C4H4Br2HgN2 [#15]; LDA; me*: 1.83 m0
Mg3Se5TeZn3 [#156]; SCAN0; calculated minimum direct energy gap: 2.764 eV; median photon energy hν for optical transitions: 7.464 eV